Compound, Case, Theory, Remark, Result
"AlN(0001), with three F for every four top Al atoms", "surface Al atom (bonded to F and 3 N; 1.7 Å below the adsorbate-free surface's top heavy atom; one of 5 alike) beside intact adsorbed SiH2Cl2, coverage 1.00 per nm²", HSE06 ΔSCF on r²SCAN+rVV10 geometries, "its lab check passed, but had no case like this; the slab has an unscreened polarization field; the slab's own field lowers the top's lines by roughly 0.55 eV against the substrate's; its calibration, in a metal, may not carry over; at best metastable, as a reacted form is lower; a bond of the surface opens", binding energy Eb of the aluminum 2p3/2 level with respect to the vacuum level of the surface without adsorbates (calibrated to one measured line) 79.69 eV
bare Al(111) surface, "surface Al atom (bonded to 9 Al, and to Zr of the adsorbate; 0.1 Å above the adsorbate-free surface's top heavy atom; one of 2 alike) beside intact adsorbed Zr(NMe2)4, adsorbate coverage of 0.91 per nm²", RPBE ΔSCF on r²SCAN+rVV10 geometries, "its lab check passed, but had no case like this", BE(Al 2p3/2) relative to the Fermi edge with single-line experimental calibration 72.48 eV; Al 2p3/2 chemical shift referenced to the substrate's own Al 2p3/2 line -0.16 eV